DFT results

- amorphous InGaZnO4 (cooled at 3 K/ps), O atom (of a hydroxyl; neighbours In at 2.13 Å (which has 6 O), Zn at 2.29 Å (5 O), In at 2.35 Å (6 O); H at 1.002 Å; 1.0 Å from the defect) at interstitial H (charge -1; as a hydroxyl; nearest metals Ga at 2.4 Å, Zn at 2.6 Å, Ga at 2.6 Å, In at 2.7 Å and In at 2.9 Å): r²SCAN ΔSCF (remark: a learned potential made the glass; metals trap two of the electrons, and in HSE06 such forms are almost never as stable as charge +1; includes a lasting rearrangement of the glass; without the cell's charged background, about 0.2 eV higher per unit of positive charge) O 1s core-level binding energy shift relative to the O average in the defect-free film 0.37 eV